- rhombohedral Zr6CN3 (space group R3, No. 146), nitrogen-site oxygen (O_N) (site 1 of 3), 1 in 9: SevenNet-l3i5 (machine-learned potential) substitution energy -1.38 eV
- Hf2W2C3 (space group R-3m), P substituting for C (next to 3 Hf and 3 W), 1 in 12: r²SCAN+SOC (remark: doubtful: it includes the strain energy of another functional's geometry) substitution energy 1.57 eV
- TaNbCr4 (space group F-43m), Zr substituting for Ta, 1 in 4: SevenNet-0 (machine-learned potential) substitution energy 0.50 eV
- Fe2CoNi2 (space group I4/mmm), Ag substituting for Ni, 1 in 10: PET-OMat-S (machine-learned potential) substitution energy 1.07 eV
- Chevrel-phase InMo6Se8 (space group R-3, No. 148), selenium-site sulfur (S_Se) (3-fold site), 1 in 16: WC (remark: doubtful: it includes the strain energy of another functional's geometry) substitution energy -0.72 eV
- FeCoNi2B4 (space group Pm), Al substituting for Fe, 1 in 4: LDA substitution energy 1.86 eV
- cubic KI (space group Pm-3m, No. 221), iodine-site tellurium (Te_I), 1 in 16: revPBE+D3(BJ) substitution energy 3.11 eV
- tetragonal BeTeO4 (space group I-4, No. 82), beryllium-site gold (Au_Be), 1 in 5: r²SCAN substitution energy 7.35 eV
- trigonal Zr3CN2 (space group P-3m1, No. 164), zirconium-site tantalum (Ta_Zr) (next to 3 C and 3 N), 1 in 12: PBEsol substitution energy 1.06 eV
- Ni3TeO6 (space group R3), Cl substituting for O (site 2 of 2), 1 in 24: r²SCAN (remark: not the ground state; doubtful: it includes the strain energy of another functional's geometry) substitution energy 3.25 eV
- tetragonal NiRuSi4 (space group P4/mmm, No. 123), ruthenium-site palladium (Pd_Ru), 1 in 4: PET-MAD-S 1.6 (machine-learned potential) substitution energy 0.36 eV
- AlV2C MAX phase (space group P6_3/mmc, No. 194), carbon-site boron (B_C), 1 in 8: PBE+rVV10L (remark: doubtful: it includes the strain energy of another functional's geometry) substitution energy 0.73 eV
- trigonal GeBi2Sb2Te7 (space group P3m1, No. 156), tellurium-site bromine (Br_Te) (site 2 of 7), 1 in 21: LDA (remark: doubtful: it includes the strain energy of another functional's geometry) substitution energy -0.31 eV
- HfZrN2 (space group P4/mmm), W substituting for Zr, under -0.8% of biaxial strain in the (001) plane, 1 in 8: LDA (remark: doubtful: it includes the strain energy of another functional's geometry) substitution energy 3.75 eV
- orthorhombic ordered Sn0.75Ge0.25O2 (space group Pmmm, No. 47), tin-site bismuth (Bi_Sn) (site 1 of 3), 1 in 6: SCAN (remark: doubtful: it includes the strain energy of another functional's geometry) substitution energy 3.70 eV
- face-centered cubic Cu, substitutional silver impurity (Ag_Cu), 1 in 27: PBE substitution energy 0.45 eV
- monoclinic H4MgZnO4 (space group C2/m, No. 12), magnesium-site gallium (Ga_Mg), 1 in 4: PBE+D3(BJ) substitution energy 4.25 eV
- trigonal W2Nb2S5Se3 (space group P3m1, No. 156), selenium-site bromine (Br_Se) (site 2 of 3), 1 in 9: PET-OMAD-S (machine-learned potential) (remark: doubtful: it includes the strain energy of another functional's geometry) substitution energy -0.52 eV
- tetragonal AlLaCaO4 (space group I4mm, No. 107), aluminum-site germanium (Ge_Al), 1 in 5: LDA (remark: doubtful: it includes the strain energy of another functional's geometry) substitution energy 5.51 eV
- PdAuSn8 (space group C2), Bi substituting for Sn (site 1 of 2), 1 in 24: PBE (remark: doubtful: it includes the strain energy of another functional's geometry) substitution energy 0.20 eV
- monoclinic Re2Nb3Sc (space group Cm, No. 8), scandium-site magnesium (Mg_Sc), 1 in 6: PET-OMat-S (machine-learned potential) substitution energy 1.27 eV
- monoclinic ordered GaP0.2As0.8 (space group Cm, No. 8), arsenic-site selenium (Se_As) (site 1 of 2), 1 in 12: r²SCAN (remark: doubtful) substitution energy 0.74 eV
- orthorhombic TiPN3 (space group Amm2, No. 38), nitrogen-site carbon (C_N) (next to 1 P), 1 in 18: RPBE (remark: doubtful: it includes the strain energy of another functional's geometry) substitution energy 3.36 eV
- wurtzite AlN, aluminum-site germanium (Ge_Al), 1 in 18: r²SCAN substitution energy 5.46 eV
- hexagonal MoWS2Te2 (space group P-6m2, No. 187), molybdenum-site tantalum (Ta_Mo), 1 in 4: LDA (remark: doubtful: it includes the strain energy of another functional's geometry) substitution energy -1.26 eV
- zinc blende SiC, carbon-site boron (B_C), 1 in 16: LDA (remark: doubtful: it includes the strain energy of another functional's geometry) substitution energy 2.28 eV
- rhombohedral TaTiCN (space group R3m, No. 160), tantalum-site niobium (Nb_Ta), 1 in 7: r²SCAN+D3(BJ)-ATM substitution energy 0.05 eV
- Al2PAs (space group P3m1), Se substituting for P, under +1.2% of biaxial strain in the (0001) plane, 1 in 9: PET-OMat-S (machine-learned potential) substitution energy 0.09 eV
- CsCaCl3 (space group Cmmm), Lu substituting for Ca, under -1.5% of biaxial strain in the (110) plane (on the ordered crystal's own axes), 1 in 6: PET-OMat-S (machine-learned potential) substitution energy 1.15 eV
- GeSi4C5 (space group P3m1), Bi substituting for Si (site 2 of 4), 1 in 16: PET-MAD-S 1.6 (machine-learned potential) substitution energy 5.53 eV
- tetragonal SrHfO3 (space group I4/mcm), Ca substituting for Sr, 1 in 6: PET-OMat-S (machine-learned potential) substitution energy 0.27 eV
- hexagonal Al3Mg2La (space group P6/mmm, No. 191), magnesium-site copper (Cu_Mg), 1 in 12: PET-OMat-S (machine-learned potential) substitution energy -0.51 eV